crystal  symmetry  case  functional  absolute Seebeck coefficient S(T = 900 K) at doping level N = 1e+18 cm⁻³ [μV K⁻¹]  absolute Seebeck coefficient S(T = 900 K) at doping level N = 1e+19 cm⁻³ [μV K⁻¹]  absolute Seebeck coefficient S(T = 900 K) at doping level N = 1e+20 cm⁻³ [μV K⁻¹]  absolute Seebeck coefficient S(T = 900 K) at doping level N = 1e+21 cm⁻³ [μV K⁻¹]
Ca₃AlN₃  #14  holes  HSE06 + SOC  837  638  440  242